Simulation summary

When an O atom (bonded to 1 In, 1 Ga and 1 Zn; 3.95 Å from the defect) at an O vacancy (charge +2; the missing O was bonded to 3 In; nearest metals In at 2.4 Å, In at 2.6 Å, In at 2.9 Å, Zn at 3.1 Å and In at 4.0 Å) in a-InGaZnO4 at a low density of 4.75 g/cm³ is calculated with r²SCAN (remark: such values missed their lab check; a learned potential made the glass), the ¹⁷O C_Q is 5.88 MHz and the asymmetry η_Q of the quadrupole coupling tensor is 0.77.